{"formula": "ZrAl₃", "sg": "I4/mmm", "case": "D023 structure, in tension along [100], other stresses relaxed", "xc": "r2SCAN meta-GGA", "stored elastic energy at 1% elongation [meV atom⁻¹]": 1.1, "stored elastic energy at 2.5% elongation [meV atom⁻¹]": 6.6, "stored elastic energy at 5% elongation [meV atom⁻¹]": 25.5, "stored elastic energy at 7.5% elongation [meV atom⁻¹]": 55.1, "stored elastic energy at 10% elongation [meV atom⁻¹]": 93.7}